Computed values

Q: What does DFT (r2SCAN) give for tetragonal Ni$_{2}$Ag$_{7}$ [I4/mmm, tetragonal]?
A: The E$_{form}$ is 0.1 eV atom⁻¹.

In the lab, LaCl3 (P63/m) shows a formation enthalpy of -1072.2 kJ/mol (298 K).
Task: estimate the SevenNet-0 (machine-learned potential) result for hexagonal lanthanum trichloride [P6$_{3}$/mmc, hexagonal].
Answer: E$_{form}$ -2.4 eV atom⁻¹

Q: What does DFT (PBEsol) give for hexagonal YKO$_{2}$ [P6$_{3}$/mmc, hexagonal]?
A: The E$_{form}$ is -2.9 eV atom⁻¹.

Task: estimate the DFT (r2SCAN) result for Ba4HgPb2 [R-3m].
Answer: E$_{form}$ -0.7 eV atom⁻¹

Task: estimate the DFT (LDA) result for Ta2P [I4/mcm] (remark: doubtful: it includes the strain energy of another functional's geometry).
Answer: E$_{form}$ -0.7 eV atom⁻¹

Q: What does DFT (r2SCAN) give for orthorhombic Hf$_{3}$PN [Cmcm, orthorhombic]?
A: The E$_{form}$ is -1.5 eV atom⁻¹.

Q: What does AM05 give for orthorhombic Sc$_{2}$MgO$_{4}$ [Cmce, orthorhombic] (remark: doubtful: it includes the strain energy of another functional's geometry)?
A: The E$_{form}$ is -3.2 eV atom⁻¹.

Q: What does SCAN give for BaBiSbB2O7 [R3] (remark: doubtful: it includes the strain energy of another functional's geometry)?
A: The E$_{form}$ is -2.2 eV atom⁻¹.